Formula, Symmetry, Case, Functional, Remark, Defect formation enthalpy ΔH_f [eV]
Nb6Mo5Al, C2/m, "neutral niobium vacancy (next to 1 Al, 7 Mo and 6 Nb), relative to the pure elements, supercell of 24 atoms", PET-MAD-S 1.6 (machine-learned potential), -, 4.37
Si6CGe5, C222, "neutral Ge vacancy (site 2 of 3), 24-atom cell, from the pure elements", DFT-PBEsol, -, 2.84
HgGa2S2Se2, P1, "neutral gallium vacancy (site 1 of 2), relative to the pure elements, supercell of 35 atoms", DFT-PBEsol, -, 4.04
Ta3Pd, Pm-3n, "neutral palladium vacancy, 32-site supercell, μ_Pd at the Pd-rich limit", MACE-MPA-0 (machine-learned potential), -, 3.64
Ba2Au3Zn4Al, P-4m2, "neutral zinc vacancy (site 2 of 3), relative to the pure elements, supercell of 40 atoms", optB88-vdW, doubtful: it includes the strain energy of another functional's geometry, 0.63
Ti2TaAl9, Fmmm, "neutral titanium vacancy, relative to the pure elements, supercell of 36 atoms", OFR2, doubtful: it includes the strain energy of another functional's geometry, 2.37
In4Al3AsSb6, Cm, "neutral indium vacancy (site 3 of 4), relative to the pure elements, supercell of 42 atoms", DFT-PBEsol, doubtful, 2.14
AuCuIn4, P4/mmm, "neutral antisite gold on the copper sublattice, relative to the pure elements, supercell of 24 atoms", DFT-r2SCAN, -, -0.70
TiCo4Cu, F-43m, "neutral antisite titanium on the copper sublattice, relative to the pure elements, supercell of 24 atoms", SevenNet-l3i5 (machine-learned potential), -, -1.50
In4PAs2Sb, P-42m, "neutral antisite antimony on the arsenic sublattice, relative to the pure elements, supercell of 32 atoms", SOGGA, doubtful: it includes the strain energy of another functional's geometry, 0.22
HfSnPtSe6, Cm, "neutral selenium vacancy (next to 1 Hf and 2 Sn), relative to the pure elements, supercell of 27 atoms", rVV10, -, 1.43
TaW3S2Se6, P-6m2, "neutral antisite sulfur on the selenium sublattice (site 2 of 3), relative to the pure elements, supercell of 48 atoms", r2SCAN+D3(BJ), -, -0.52